Calculated properties

| Crystal | Case | Method | Average Ru–N bond length between deposited atoms and the substrate [Å] |
|---|---|---|---|
| hcp Ru(10-11) with one adsorbed N atom per cell | cut with its top layer 0.34 Å above the next, 105 Å² surface cell | r2SCAN meta-GGA | 2.05 |